Compound; Case; Functional; Remark; Result
NH₂-functionalized (101) face of α-cristobalite SiO₂ (4.9 groups/nm²); band of the scissor of NH2 bonded to Si (7 modes per cell) at the reacting site before the step N-H* + HfCl4 → N-HfCl3* + HCl, 1.6 nm² supercell; r2SCAN+rVV10; "such values missed their lab check in r2SCAN+rVV10; one of several forms of this termination"; "intensity-weighted ⟨ν̃_harm⟩ 1580 cm^-1; harmonic frequency of the deuterated isotopologue (D replacing H) 1179 cm^-1"
(111)-oriented silicon with hydrogen surface termination outside the reaction site; "band of the symmetric Si-Cl stretch of Cl bonded to Si (mixed with the Si-Si stretch of SiH bonded to two Cl and Si; one mode per cell) at the reacting site after the step SiH2Cl2(g) → SiHCl2* + H* (at two neighbouring top atoms (bare Si and bare Si)), 1.2 nm² supercell"; PBEsol; the product may have lower forms; harmonic normal-mode frequency 525 cm^-1